According to DFT (r2SCAN), an O atom (bonded to 1 In and 3 Zn; 3.85 Å from the defect) at an O vacancy holding two H (charge +2; as one H on metal and a hydroxyl; the missing O was bonded to 2 In and 2 Zn; nearest metals Zn at 2.0 Å, In at 2.1 Å, In at 2.6 Å, Zn at 3.0 Å and Zn at 3.0 Å) in amorphous InZnO_x (In/Zn = 1/2) (remark: such values missed their lab check; a learned potential made the glass) has an electric quadrupole coupling constant C_Q of the O-17 nucleus of 3.13 MHz and an electric field gradient asymmetry parameter of 0.46.

According to HSE06 on r2SCAN geometries, an O atom (bonded to 1 In, 1 Ga and 2 Zn; 2.93 Å from the defect) at an O vacancy (charge +2; the missing O was bonded to 2 In and 1 Ga; nearest metals In at 2.3 Å, In at 2.3 Å, Ga at 2.4 Å, Zn at 2.6 Å and Zn at 3.4 Å) in amorphous multicomponent oxide with In, Ga and Zn cations in a mole ratio of 4:2:3 (remark: such values missed their lab check; a learned potential made the glass; the sign means little, as η is near 1) has an electric quadrupole coupling constant C_Q of the O-17 nucleus of -3.83 MHz.

According to HSE06 on r2SCAN geometries, an O atom (bonded to 2 Ga; 3.78 Å from the defect) at an O vacancy (charge 0; the missing O was bonded to 2 In, 1 Ga and 1 Zn; nearest metals Zn at 1.7 Å, Ga at 1.7 Å, In at 2.6 Å, In at 3.0 Å and In at 3.7 Å) in amorphous multicomponent oxide with In, Ga and Zn cations in a mole ratio of 3:2:1 (remark: such values missed their lab check; a learned potential made the glass) has an electric quadrupole coupling constant C_Q of the O-17 nucleus of 5.27 MHz.

According to r2SCAN with semicore states, an O atom (bonded to 2 In and 1 Ga at 2.03 to 2.08 Å) in amorphous InGaO_x (In/Ga = 3/1) (sample 4, generated by quenching, no defect introduced) (remark: such values missed their lab check; a learned potential made the glass) has an electric quadrupole coupling constant C_Q of the O-17 nucleus of 5.21 MHz.

According to DFT (r2SCAN), an O atom (bonded to 1 In and 2 Zn; 3.11 Å from the defect) at interstitial H (charge -1; as a hydroxyl; nearest metals Zn at 2.2 Å, Zn at 2.3 Å, In at 2.5 Å, Zn at 2.7 Å and Zn at 2.9 Å) in amorphous multicomponent oxide with In, Ga and Zn cations in a mole ratio of 1:1:4 (remark: such values missed their lab check; a learned potential made the glass; metals trap two of the electrons, and in HSE06 such forms are almost never as stable as charge +1; includes a lasting rearrangement of the glass) has an electric quadrupole coupling constant C_Q of the O-17 nucleus of 3.75 MHz and an electric field gradient asymmetry parameter of 0.39.

At the DFT (r2SCAN) level, an O atom (bonded to 1 In, 1 Ga and 1 Zn; 2.75 Å from the defect) at an O vacancy holding two H (charge 0; as two H on metals; the missing O was bonded to 1 Ga and 2 Zn; nearest metals Zn at 1.7 Å, Ga at 2.2 Å, Zn at 2.6 Å, Zn at 3.3 Å and Ga at 3.7 Å) in InGaZnO4 in a low-density amorphous state at 5.53 g/cm³ (remark: such values missed their lab check; a learned potential made the glass; includes a lasting rearrangement of the glass) shows an electric quadrupole coupling constant C_Q of the O-17 nucleus of 4.07 MHz and an electric field gradient asymmetry parameter of 0.32.

At the DFT (r2SCAN) level, an O atom (bonded to 2 In, 1 Ga and 1 Zn; 2.64 Å from the defect) at an O vacancy holding one H (charge -1; as H on metal; the missing O was bonded to 2 In and 1 Zn; nearest metals In at 1.6 Å, In at 2.1 Å, In at 2.2 Å, Zn at 2.6 Å and Zn at 3.1 Å) in amorphous In-Ga-Zn oxide (In:Ga:Zn = 3:1:1) (remark: such values missed their lab check; a learned potential made the glass; it may ionize in a larger cell; metals trap two of the electrons, and in HSE06 such forms are almost never as stable as charge +1) shows an electric quadrupole coupling constant C_Q of the O-17 nucleus of -0.71 MHz and an electric field gradient asymmetry parameter of 0.43.

At the DFT (r2SCAN) level, an O atom (bonded to 2 Ga and 1 Zn; 2.87 Å from the defect) at an O vacancy holding one H (charge -1; as H on metal; the missing O was bonded to 1 In, 2 Ga and 1 Zn; nearest metals Zn at 1.8 Å, In at 2.2 Å, Ga at 2.4 Å, Ga at 3.1 Å and Zn at 3.4 Å) in amorphous multicomponent oxide with In, Ga and Zn cations in a mole ratio of 1:2:1 (remark: such values missed their lab check; a learned potential made the glass; it may ionize in a larger cell; metals trap two of the electrons, and in HSE06 such forms are almost never as stable as charge +1) shows an electric quadrupole coupling constant C_Q of the O-17 nucleus of 5.38 MHz and an electric field gradient asymmetry parameter of 0.42.

At the r2SCAN with semicore states level, an O atom (bonded to 1 In, 1 Ga and 1 Zn at 1.82 to 2.09 Å) in amorphous multicomponent oxide with In, Ga and Zn cations in a mole ratio of 2:1:2 (sample 4, generated by quenching, no defect introduced) (remark: such values missed their lab check; a learned potential made the glass) shows an electric quadrupole coupling constant C_Q of the O-17 nucleus of 4.74 MHz.

At the DFT (r2SCAN) level, an O atom (bonded to 3 In and 1 Zn; 3.38 Å from the defect) at an O vacancy (charge +2; the missing O was bonded to 1 In, 1 Ga and 2 Zn; nearest metals Zn at 2.3 Å, In at 2.7 Å, Zn at 2.7 Å, Ga at 2.9 Å and Ga at 3.3 Å) in amorphous multicomponent oxide with In, Ga and Zn cations in a mole ratio of 3:1:2 (remark: such values missed their lab check; a learned potential made the glass) shows an electric quadrupole coupling constant C_Q of the O-17 nucleus of 2.90 MHz and an electric field gradient asymmetry parameter of 0.71.

According to DFT (r2SCAN), an O atom (bonded to 2 In and 2 Zn at 1.99 to 2.22 Å) in amorphous multicomponent oxide with In, Ga and Zn cations in a mole ratio of 5:1:6 (sample 4, generated by quenching, no defect introduced) (remark: such values missed their lab check; a learned potential made the glass) has an electric quadrupole coupling constant C_Q of the O-17 nucleus of 1.41 MHz and an electric field gradient asymmetry parameter of 0.72.

At the HSE06 on r2SCAN geometries level, an O atom (bonded to 1 In, 1 Ga and 1 Zn; 3.45 Å from the defect) at an O vacancy (charge 0; the missing O was bonded to 2 In, 1 Ga and 1 Zn; nearest metals In at 1.8 Å, In at 1.9 Å, Ga at 2.2 Å, Zn at 2.5 Å and Ga at 3.6 Å) in amorphous multicomponent oxide with In, Ga and Zn cations in a mole ratio of 1:3:2 (remark: such values missed their lab check; a learned potential made the glass) shows an electric quadrupole coupling constant C_Q of the O-17 nucleus of 5.04 MHz.

At the HSE06 on r2SCAN geometries level, an O atom (bonded to 2 Ga and 2 Zn; 3.61 Å from the defect) at interstitial H (charge -1; as H on metal; nearest metals Ga at 1.6 Å, Ga at 2.9 Å, Ga at 3.1 Å, In at 3.2 Å and In at 3.2 Å) in amorphous multicomponent oxide with In, Ga and Zn cations in a mole ratio of 1:4:1 (remark: such values missed their lab check; a learned potential made the glass; usually not the lowest form at this charge; includes a lasting rearrangement of the glass) shows an electric quadrupole coupling constant C_Q of the O-17 nucleus of -2.54 MHz.

At the LAK on r2SCAN geometries level, an O atom (bonded to 4 In; 3.56 Å from the defect) at an O vacancy holding one H (charge +1; as H on metal; the missing O was bonded to 4 In; nearest metals In at 2.2 Å, In at 2.2 Å, In at 2.5 Å, In at 3.1 Å and Zn at 3.4 Å) in amorphous multicomponent oxide with In, Ga and Zn cations in a mole ratio of 10:1:1 (remark: such values missed their lab check; a learned potential made the glass; the sign means little, as η is near 1) shows an electric quadrupole coupling constant C_Q of the O-17 nucleus of 2.06 MHz.

At the HSE06 on r2SCAN geometries level, an O atom (bonded to 3 In and 1 Ga; 3.47 Å from the defect) at interstitial H (charge +1; as a hydroxyl; nearest metals Zn at 2.3 Å, In at 2.6 Å, In at 2.7 Å, In at 2.8 Å and In at 2.9 Å) in amorphous multicomponent oxide with In, Ga and Zn cations in a mole ratio of 5:1:3 (remark: such values missed their lab check; a learned potential made the glass; the sign means little, as η is near 1) shows an electric quadrupole coupling constant C_Q of the O-17 nucleus of -2.02 MHz.

At the DFT (r2SCAN) level, an O atom (bonded to 4 Zn at 1.91 to 2.07 Å) in amorphous Ga-Zn oxide (Ga:Zn = 1:2) (defect-free, quenched sample 1) (remark: such values missed their lab check; a learned potential made the glass) shows an electric quadrupole coupling constant C_Q of the O-17 nucleus of 2.30 MHz and an electric field gradient asymmetry parameter of 0.37.